Computed values

Task: estimate the r²SCAN+rVV10 result for tetragonal ordered Mg0.5Zn0.5O (space group I41/amd, tetragonal).
Answer: density 5.35 g/cm³, energy above competing phases 34 meV/atom and cohesive energy 4.61 eV/atom

Q: What does DFT (r2SCAN) give for tetragonal Ir10Be3Ga7 (113) (space group P4mm, tetragonal)?
A: The surface energy is 2.04 J/m2.